optB88-vdW gives CdGeS<sub>2</sub> (I4/mcm) (+3.6% biaxial strain in the (001) plane) a total DOS at the Fermi energy of 0.396 states/eV per atom, a strain energy E<sub>s</sub> of 5.205 meV per atom and a ⟨σ<sub>∥</sub>⟩ (tension positive) of 0.797 GPa.

LDA gives C15 HfZn<sub>2</sub> (Fd-3m) a total DOS at the Fermi energy of 1.460 states/eV per atom.

WC gives Ca2MoO6Ti (#123) (keeping the Ca2TiMnO6 lattice) a total DOS at the Fermi energy of 0.238 states/eV per atom.

PBE predicts that YCd<sub>4</sub>PO<sub>4</sub> (P4/mmm) (remark: doubtful: the k-mesh, or the interpolation on it, may be too coarse) has a total DOS at the Fermi energy of 0.015 states/eV per atom.